First-principles data

Q: What does LDA give for a freestanding sheet of Ta3Te5S (remark: doubtful: it includes the strain energy of another functional's geometry)?
A: The mixing energy relative to isostructural TaS2 and TaTe2 sheets is 7.694 meV atom⁻¹.

Task: estimate the revPBE result for a freestanding sheet of ordered TaTe1.5S0.5 (remark: doubtful: it includes the strain energy of another functional's geometry).
Answer: mixing energy relative to isostructural TaS2 and TaTe2 sheets -9.06 meV atom⁻¹

Task: estimate the r2SCAN result for a freestanding sheet of Ta3Te4S2 (remark: doubtful: the cell and its end members may not have kept one structure).
Answer: mixing energy relative to isostructural TaS2 and TaTe2 sheets 13.94 meV atom⁻¹

Q: What does LDA give for a freestanding sheet of Ta3Te2S4 (remark: doubtful: it includes the strain energy of another functional's geometry)?
A: The mixing energy relative to isostructural TaS2 and TaTe2 sheets is 8.94 meV atom⁻¹.

Q: What does PET-OMat-S (machine-learned potential) give for a sheet of Ta4Te5S3 (remark: doubtful: the cell and its end members may not have kept one structure)?
A: The mixing energy relative to isostructural TaS2 and TaTe2 sheets is -9.599 meV atom⁻¹.